At the PW91 level, hexagonal-diamond Ge(112̄0) [P6₃/mmc, no. 194] (film thickness: 4.0 Å, termination: H) shows a valence band maximum below the vacuum level of 5.4 eV. According to PBE0@PBE, a two-dimensional crystal of monoclinic HfPtS₄ [P2/m, no. 10] (number of layers: 2) has a valence band maximum below the vacuum level of 6.9 eV. At the HSE06@PBE level, trigonal CdHgZn₂S₄(112̄0) [P3m1, no. 156] (film 9.8 angstroms in thickness) shows a valence band maximum below the vacuum level of 6.5 eV. According to LDA, trigonal SnPb₂SeTe₂(101̄0) [P3̄m1, no. 164] (film 15.4 angstroms in thickness) has a valence band maximum below the vacuum level of 4.6 eV. According to HSEsol, monoclinic Al₃InP₂Sb₂(010) [Cm, no. 8] (film 4.2 angstroms in thickness) has a valence band maximum below the vacuum level of 5.9 eV. At the GGA-PBE level, monoclinic ordered Ge₀.₅Sn₀.₅O₂(001) [P2₁/c, no. 14] (film 7.7 angstroms in thickness) shows a valence band maximum below the vacuum level of 7.2 eV. According to LDA, the (11-20) surface of h-MgO [P63/mmc] (3.5 Å film) has a valence band maximum below the vacuum level of 5.7 eV. Experiment gives MgO (Fm-3m) an ionisation energy of 6.7 eV (MIES). According to PBEsol0, monoclinic Ag₃In₂BiO₆(010) [C2/m, no. 12] (film 10.2 angstroms in thickness) has a valence band maximum below the vacuum level of 6.0 eV.